Within r²SCAN, an Al(Ga)-Si(Ga) pair in β-Ga2O3 (C2/m, no. 12) (charge +1, at a 6-fold site of Ga and a 4-fold site of Ga, Cs symmetry, local vibrational mode: the 3rd highest of 4) is found to have a kinetic energy distribution (KED) fraction for the Si atom in the defect of 0.33, a fraction of the mode's kinetic energy on an O atom 1.65 Å from the defect's Si (larger fraction of 2 such atoms) of 0.22, a mode kinetic energy fraction on O at 1.65 Å from the defect Si atom (lower value of 2 such neighbors) of 0.19 and a normalized kinetic energy distribution (KED) weight in the mode for a neighboring O atom 1.66 Å away from the defect's Si of 0.11.

A V(Ga)-H(i) pair in CuAu-type InGaAs2 (In and Ga in alternate (001) planes (the real alloy is mostly random), charge -2, Cs symmetry, local vibrational mode: the highest of 3, mainly a stretch of As-H) was studied in r²SCAN, where its kinetic energy distribution (KED) fraction for the H atom in the defect equals 0.99 and its angle of the mode eigenvector to the crystallographic c axis at the defect's hydrogen atom equals 53 °.